| formula | method | result |
|---|---|---|
| R-3c Cr2O3(0001) on Fm-3m MgS(100), fit 2 | r2SCAN+rVV10 with HSE06 band edges | valence-band offset (Cr2O3 minus MgS) -1.85 eV; conduction-band offset (Cr2O3 minus MgS) -1.14 eV |
| BaPdS2(110)/rhombohedral MoS2(0001) | r2SCAN+rVV10 with HSE06 band edges | valence-band offset (BaPdS2 minus MoS2) 0.474 eV; conduction-band offset (BaPdS2 minus MoS2) 0.266 eV |